Simulation summary

## C2H4 adsorbed on OH-terminated amorphous HfO2 (6.7 OH nm⁻²), molecular adsorption, coverage 0.84 nm⁻²
r2SCAN+rVV10 results
remark: one small patch, and a learned potential made the glass
d_min(C_ads-Hf_surf): 3.15 Å
largest change in carbon-carbon bond length on adsorption: 0.006 Å
largest C-H bond length change upon adsorption: 0.002 Å

## Si-terminated HfSi(210) slab (bulk axes b < c < a) with adsorbed cyclic C(CH3)CH2CH2CHCH
rev-vdW-DF2 results
d_min(C–Hf), adsorbate C to surface Hf: 2.51 Å
d_min(C–Si), adsorbate C to surface Si: 2.05 Å
maximum C-C bond length within the adsorbate: 1.55 Å

## cyclo[CH2CH2CH2CH2CH] adsorbed on Hf/N-terminated HfN(100)
rev-vdW-DF2 results
remark: the program warned about an electronic state
d_min(C–Hf), adsorbate C to surface Hf: 2.33 Å
maximum C-C bond length within the adsorbate: 1.55 Å